Crystal, Space group, Case, Theory, Remark, Result
monoclinic HfO2, -, "point defect Rh_Hf, charge +1, spin 1, about C1 symmetry, nucleus: Rh with 6 O at 1.84 to 2.14 Å, part of the defect and with the most spin", PBEsol on HSE06 geometries, -, integrated spin magnetization in the atom's Voronoi volume 1.002 electrons
HfSiO4, I41/amd, "P on Si's site next to interstitial H, charge -1, spin 1/2, about C1 symmetry, nucleus: P with 1 H at 1.40 Å and 4 O at 1.69 to 1.78 Å, part of the defect and with the most spin", PBEsol on HSE06 geometries, this charge is never the stable one, integrated spin magnetization in the atom's Voronoi volume 0.389 electrons
ordered Hf0.5Zr0.5O2, Pc, "Ti_Hf-Al_Zr associate, polar orthorhombic phase, Hf and Zr in alternate (001) planes, charge 0, spin 1/2, about C1 symmetry, nucleus: Zr with 7 O at 2.03 to 2.30 Å, 3.69 Å from the atom with the most spin", DD-PBE0 on HSE06 geometries, "a lower, rearranged state exists", integrated spin magnetization in the atom's Voronoi volume -0.001 electrons
anatase TiO2, I41/amd, "point defect Cr_Ti, charge -1, spin 3/2, about D2d symmetry, nucleus: Cr with 6 O at 1.97 to 1.98 Å, part of the defect and with the most spin", hybrid DFT (HSE06), -, integrated spin magnetization in the atom's Voronoi volume 2.799 electrons; integrated s spin density inside the atomic PAW sphere 0.020 electrons; p-orbital spin population in the atom's PAW sphere 0.027 electrons; d-orbital spin population in the atom's PAW sphere 2.775 electrons
baddeleyite (ZrO2), -, "Ta_Zr-La_Zr associate, charge +1, spin 1/2, about C1 symmetry, nucleus: La with 7 O at 2.24 to 2.46 Å, part of the defect, 4.42 Å from the atom with the most spin", DD-PBE0 on HSE06 geometries, "a lower, rearranged state exists", integrated spin magnetization in the atom's Voronoi volume 0.018 electrons
zinc-blende GaAs, F-43m, "O on As's site next to Si on Ga's site, charge +1, spin 1/2, about C1 symmetry, nucleus: Ga with 4 As at 2.45 to 2.46 Å, 4.08 Å from the atom with the most spin", hybrid DFT (HSE06), this charge is never the stable one, integrated spin magnetization in the atom's Voronoi volume 0.024 electrons; integrated s spin density inside the atomic PAW sphere 0.007 electrons; p-orbital spin population in the atom's PAW sphere 0.010 electrons; d-orbital spin population in the atom's PAW sphere 0.003 electrons
α-Al2O3, R-3c, "interstitial W, charge +2, spin 1, about S6 symmetry, nucleus: W with 6 O at 2.08 Å and 2 Al at 2.31 Å, part of the defect and with the most spin", r2SCAN on HSE06 geometries, -, integrated spin magnetization in the atom's Voronoi volume 1.433 electrons
4H-SiC, P63mc, "Mg_Si-B_Si associate, 4H polytype, charge -1, spin 1, on the quasi-cubic site of Si and the quasi-cubic site of Si, about C1 symmetry, nucleus: Si with 4 C at 1.87 to 1.91 Å, 1.89 Å from the atom with the most spin", hybrid DFT (HSE06), the ground state is unsure, integrated spin magnetization in the atom's Voronoi volume 0.011 electrons; integrated s spin density inside the atomic PAW sphere -0.003 electrons; p-orbital spin population in the atom's PAW sphere -0.007 electrons; d-orbital spin population in the atom's PAW sphere 0.012 electrons
rutile SnO2, P42/mnm, "F on O's site next to Zn on Sn's site, charge 0, spin 1/2, about Cs symmetry, nucleus: Sn with 6 O at 2.06 to 2.07 Å, 4.81 Å from the atom with the most spin, mean of 2 alike", PBEsol on HSE06 geometries, -, integrated spin magnetization in the atom's Voronoi volume 0.000 electrons
Ge, -, "point defect Fe_i, at the measured lattice, charge +1, spin 3/2, about C3v symmetry, nucleus: Ge with 4 Ge at 2.44 to 2.45 Å, 4.75 Å from the atom with the most spin, mean of 3 alike", PBEsol on HSE06 geometries, -, integrated spin magnetization in the atom's Voronoi volume 0.009 electrons
gallium phosphide GaP, -, "Cd_Ga-Cd_Ga associate, charge -1, spin 1/2, about C2v symmetry, nucleus: P with 4 Ga at 2.36 to 2.37 Å, 7.72 Å from the atom with the most spin, mean of 2 alike", PBEsol on HSE06 geometries, -, integrated spin magnetization in the atom's Voronoi volume 0.028 electrons
diamond (C), -, "N_C-B_C associate, charge -1, spin 1/2, about Cs symmetry, nucleus: C with 4 C at 1.53 to 1.54 Å, 3.74 Å from the atom with the most spin, mean of 2 alike", r2SCAN on HSE06 geometries, -, integrated spin magnetization in the atom's Voronoi volume 0.010 electrons
cubic Y2O3, Ia-3, "Fe on Y's site, charge -2, spin 3/2, on the Y site with 6 O at a mean 2.28 Å, about C1 symmetry, nucleus: Fe with 3 O at 1.96 to 2.14 Å, part of the defect and with the most spin", PBEsol on HSE06 geometries, -, integrated spin magnetization in the atom's Voronoi volume 3.017 electrons
indium phosphide InP, -, "P_In-P_In associate, charge +1, spin 1/2, about C1 symmetry, nucleus: P with 4 In at 2.56 to 2.59 Å, 4.21 Å from the atom with the most spin", hybrid DFT (HSE06), this charge is never the stable one, integrated spin magnetization in the atom's Voronoi volume 0.030 electrons; integrated s spin density inside the atomic PAW sphere 0.005 electrons; p-orbital spin population in the atom's PAW sphere 0.012 electrons; d-orbital spin population in the atom's PAW sphere 0.001 electrons
ZrSiO4, I41/amd, "point defect Al_Si, charge 0, spin 1/2, about Cs symmetry, nucleus: Si with 4 O at 1.62 to 1.64 Å, 3.98 Å from the atom with the most spin", hybrid DFT (HSE06), "a lower, rearranged state exists", integrated spin magnetization in the atom's Voronoi volume 0.000 electrons
A-type La2O3, -, "N_O-F_O associate, charge -1, spin 1/2, on the O site with 6 La at a mean 2.73 Å and the O site with 4 La at a mean 2.39 Å, about Cs symmetry, nucleus: La with 7 O at 2.31 to 2.77 Å, 3.96 Å from the atom with the most spin", DD-PBE0 on HSE06 geometries, this charge is never the stable one; the defect's images may have set the spin's place, integrated spin magnetization in the atom's Voronoi volume 0.006 electrons
Si, -, "Mn_i-Au_Si associate, charge +1, spin 3/2, about C3v symmetry, nucleus: Si with 4 Si at 2.34 to 2.35 Å, 4.84 Å from the atom with the most spin, mean of 3 alike", hybrid DFT (HSE06), may be spin-contaminated; sensitive to the k-mesh, integrated spin magnetization in the atom's Voronoi volume 0.005 electrons; integrated s spin density inside the atomic PAW sphere 0.002 electrons; p-orbital spin population in the atom's PAW sphere 0.001 electrons
gallium nitride GaN, -, "Sn_Ga-Cd_Ga associate, charge +1, spin 1/2, about Cs symmetry, nucleus: Sn with 4 N at 2.02 to 2.05 Å, part of the defect, 5.2 Å from the atom with the most spin", r2SCAN on HSE06 geometries, -, integrated spin magnetization in the atom's Voronoi volume 0.001 electrons
beta-Si3N4, -, "Ti_Si-Si_N associate, charge +2, spin 3/2, on the N site with 3 Si at a mean 1.74 Å, about Cs symmetry, nucleus: Si with 4 N at 1.71 to 1.78 Å, 3.09 Å from the atom with the most spin, mean of 2 alike", r2SCAN on HSE06 geometries, the ground state is unsure, integrated spin magnetization in the atom's Voronoi volume 0.010 electrons
MgO, Fm-3m, "B on Mg's site next to Na on Mg's site, charge +1, spin 1/2, about C1 symmetry, nucleus: Mg with 6 O at 2.02 to 2.12 Å, 2.11 Å from the atom with the most spin", hybrid DFT (HSE06), -, integrated spin magnetization in the atom's Voronoi volume 0.003 electrons; integrated s spin density inside the atomic PAW sphere -0.002 electrons; p-orbital spin population in the atom's PAW sphere 0.001 electrons; d-orbital spin population in the atom's PAW sphere 0.002 electrons
aluminum nitride AlN, -, "V_Al-Ge_Al associate, charge +1, spin 3/2, about Cs symmetry, nucleus: Al with 4 N at 1.87 to 1.88 Å, 1.88 Å from the atom with the most spin, mean of 2 alike", hybrid DFT (HSE06), -, integrated spin magnetization in the atom's Voronoi volume 0.001 electrons; integrated s spin density inside the atomic PAW sphere -0.003 electrons; p-orbital spin population in the atom's PAW sphere -0.005 electrons; d-orbital spin population in the atom's PAW sphere 0.005 electrons
h-BN, P63/mmc, "Si_B-Mg_B associate, at the measured lattice, charge +1, spin 1/2, about C1 symmetry, nucleus: Si with 4 N at 1.63 to 1.99 Å, part of the defect, 4.05 Å from the atom with the most spin", DD-PBE0 on HSE06 geometries, -, integrated spin magnetization in the atom's Voronoi volume 0.009 electrons
antiferrodistortive SrTiO3, -, "point defect W_Ti, charge +1, spin 1/2, about C1 symmetry, nucleus: Ti with 6 O at 1.88 to 2.02 Å, 3.92 Å from the atom with the most spin", hybrid DFT (HSE06), some of the distortion may be the host's own, integrated spin magnetization in the atom's Voronoi volume 0.081 electrons; integrated s spin density inside the atomic PAW sphere 0.001 electrons; p-orbital spin population in the atom's PAW sphere 0.001 electrons; d-orbital spin population in the atom's PAW sphere 0.080 electrons
α-quartz SiO2, P3221, "Ge on Si's site next to S on O's site, charge -1, spin 1/2, about C1 symmetry, nucleus: Ge with 3 O at 1.81 to 1.84 Å and 1 S at 2.39 Å, part of the defect and with the most spin", PBEsol on HSE06 geometries, "a lower, rearranged state exists", integrated spin magnetization in the atom's Voronoi volume 0.368 electrons
Si2N2O, Cmc21, "Mn on Si's site, charge -2, spin 5/2, about C1 symmetry, nucleus: Si with 1 O at 1.56 Å and 3 N at 1.75 Å, 3.13 Å from the atom with the most spin", r2SCAN on HSE06 geometries, -, integrated spin magnetization in the atom's Voronoi volume 0.013 electrons